DFT results

formula, symmetry, functional, remark, bulk modulus [GPa]
Zr3Sc3Sn2, "Fmmm, #69", PET-MAD-S 1.6 (machine-learned potential), -, 76
Fe7Pt6Pd, P4/mmm, GGA-PBEsol, -, 225
molybdenum triselenide (MoSe3), "Cmcm, #63", GFN1-xTB (tight binding), -, 40
Cs2AuCuSeS, "P1, #1", GGA-PBEsol, doubtful: it relaxed to a cell whose proportions differ from the given one's by over 8%, 16
distrontium silicate (Sr2SiO4), "Fddd, #70", r²SCAN, -, 93
Rb2PdSe2, Immm, BEEF-vdW, -, 25
BaSrInGaO5, "Cm, #8", MACE-MPA-0 (machine-learned potential), -, 95
Cu2SiSeTe2, "Cmc2_1, #36", MACE-MPA-0 (machine-learned potential), -, 48